Calculated properties

Calculations on CuZn2In [P21/m] with DFT (r2SCAN) yield a mean Bader charge (Cu) of -0.43 e, a mean Bader charge (Zn) of 0.05 e and a mean Bader charge (In) of 0.33 e.
With r²SCAN+rVV10, we obtain for Sr(PF6)2 [P-4m2] a mean Bader charge (Sr) of 1.77 e, a mean Bader charge (P) of 3.99 e and a mean Bader charge (F) of -0.81 e.
Calculations on TiIrO4 [Pc] with DFT (r2SCAN) yield a mean Bader charge (Ti) of 2.35 e, a mean Bader charge (Ir) of 1.85 e and a mean Bader charge (O) of -1.05 e.
Calculations on Y2MgNi2 [Cmmm] with DFT (r2SCAN) yield a mean Bader charge (Y) of 1.46 e, a mean Bader charge (Mg) of 0.31 e and a mean Bader charge (Ni) of -1.61 e.
Calculations on Y3PtGa3Ge2 [P-62m] with DFT (r2SCAN) yield a mean Bader charge (Y) of 1.62 e, a mean Bader charge (Pt) of -1.68 e, a mean Bader charge (Ga) of -0.04 e and a mean Bader charge (Ge) of -1.53 e.
Calculations on CaMg5 [P6/mmm] with DFT (r2SCAN) yield a mean Bader charge (Ca) of 1.32 e and a mean Bader charge (Mg) of 0.58 e.
With DFT (r2SCAN), we obtain for Mg3ZrNi4 [P4/mmm] a mean Bader charge (Mg) of 1.56 e, a mean Bader charge (Zr) of 1.42 e and a mean Bader charge (Ni) of -1.52 e.
With r²SCAN+rVV10, we obtain for C2H10AlN [P21/c] a mean Bader charge (N) of -1.28 e, a mean Bader charge (H) of -0.16 e, a mean Bader charge (Al) of 2.35 e and a mean Bader charge (C) of 0.29 e.
With DFT (r2SCAN), we obtain for Li3Ca2PaSe6 [C2/m] a mean Bader charge (Li) of 0.91 e, a mean Bader charge (Ca) of 1.49 e, a mean Bader charge (Pa) of 2.19 e and a mean Bader charge (Se) of -1.32 e.
Calculations on C4H9CuNO3 [P21/c] with r²SCAN+rVV10 yield a mean Bader charge (N) of -1.13 e, a mean Bader charge (H) of 0.11 e, a mean Bader charge (Cu) of 1.18 e, a mean Bader charge (C) of 0.65 e and a mean Bader charge (O) of -1.22 e.
Calculations on pyrostilpnite (silver thioantimonite) with DFT (r2SCAN) yield a mean Bader charge (Ag) of 0.39 e, a mean Bader charge (Sb) of 1.21 e and a mean Bader charge (S) of -0.80 e.
With r²SCAN+rVV10, we obtain for C5H16NO5P [P-1] a mean Bader charge (C) of 0.28 e, a mean Bader charge (H) of 0.19 e, a mean Bader charge (P) of 3.86 e, a mean Bader charge (O) of -1.46 e and a mean Bader charge (N) of -1.04 e.
Calculations on Cs2WS4 [P21/m] with r²SCAN+rVV10 yield a mean Bader charge (Cs) of 0.83 e, a mean Bader charge (W) of 1.82 e and a mean Bader charge (S) of -0.87 e.
Calculations on BaPt5 [P6/mmm] with DFT (r2SCAN) yield a mean Bader charge (Ba) of 1.36 e and a mean Bader charge (Pt) of -0.27 e.
With r²SCAN+U, we obtain for vanadium sesquioxide [P-1] a mean Bader charge (V) of 1.93 e and a mean Bader charge (O) of -1.29 e.
With DFT (r2SCAN), we obtain for VPd3Cu2 [P4/mmm] a mean Bader charge (V) of 1.07 e, a mean Bader charge (Pd) of -0.50 e and a mean Bader charge (Cu) of 0.22 e.
With DFT (r2SCAN), we obtain for vanadium(III) sulfide [P21/c] a mean Bader charge (V) of 1.51 e and a mean Bader charge (S) of -1.01 e.
Calculations on Ba4Au3Br [Cmmm] with DFT (r2SCAN) yield a mean Bader charge (Ba) of 1.28 e, a mean Bader charge (Au) of -1.40 e and a mean Bader charge (Br) of -0.91 e.
Calculations on Sr3Zn3In [Cmcm] with DFT (r2SCAN) yield a mean Bader charge (Sr) of 1.26 e, a mean Bader charge (Zn) of -0.89 e and a mean Bader charge (In) of -1.10 e.
With r²SCAN+rVV10, we obtain for C12H11Br4NO2 [P21] a mean Bader charge (C) of 0.24 e, a mean Bader charge (H) of 0.06 e, a mean Bader charge (O) of -1.09 e, a mean Bader charge (N) of -1.27 e and a mean Bader charge (Br) of -0.03 e.
Calculations on B2 VRu with DFT (r2SCAN) yield a mean Bader charge (V) of 1.12 e and a mean Bader charge (Ru) of -1.12 e.
Calculations on Zn3Mn9O16 [P-4m2] with r²SCAN+U yield a mean Bader charge (Zn) of 1.35 e, a mean Bader charge (Mn) of 1.78 e and a mean Bader charge (O) of -1.25 e.
Calculations on Ba7Sn3O2 [Cmmm] with DFT (r2SCAN) yield a mean Bader charge (Ba) of 1.20 e, a mean Bader charge (Sn) of -1.82 e and a mean Bader charge (O) of -1.49 e.
Calculations on Hf3MnIr2 [Cmmm] with DFT (r2SCAN) yield a mean Bader charge (Hf) of 1.59 e, a mean Bader charge (Mn) of -0.77 e and a mean Bader charge (Ir) of -2.00 e.